First-principles data

Task: estimate the vdW-DF-cx result for ZnInGaSe3Te (space group P1, #1) (P1 ordering, 50% unlike pairs) (remark: doubtful: it includes the strain energy of another functional's geometry).
Answer: energy relative to the P1 order with 100% unlike pairs 13.07 meV/atom